Simulation summary

Within DD-r2SCAN, silver substituting for hafnium in m-HfO2 (total spin moment of 1 μB in the -2 charge state and 0 μB in the -3 charge state) is found to have a (-2/-3) thermodynamic transition level above the valence band edge of 3.42 eV and a (-2/-3) thermodynamic transition level below the conduction band edge of 3.16 eV. Nb on W's site in free-standing monolayer 2H-WSe2 was studied in dielectric-dependent range-separated hybrid r2SCAN (remark: depends on the cell's size; such values missed their lab check), where its acceptor ionization energy (0/-1) equals 0.81 eV, its (0/-1) thermodynamic transition level below the conduction band edge equals 1.77 eV and its ε(0/-1) − E_vac equals -4.96 eV.